Task: estimate the r2SCAN meta-GGA result for Mg at a Σ = 13 (31-40)[0001] symmetric tilt GB in hexagonal close-packed Ru (Ru substitutional site, 0.6 Å off the boundary plane, 1 solute/0.83 nm²) (remark: this method missed its lab check).
Answer: energy change on moving the solute from a substitutional site in bulk Ru to the segregation site -0.47 eV